rev-vdW-DF2 predicts that the O-transfer step from adsorbed COOH to the Rh(211) surface, COOH* → COH* + O* has an O-C bond length in the transition state (breaking bond) of 2.00 Å, a transition-state imaginary-mode wavenumber with immobile slab atoms, sign dropped of 398 1/cm, a net Bader charge on the adsorbate in the activated complex of -0.67 e and a zero-point energy correction to the forward activation energy of -0.09 eV.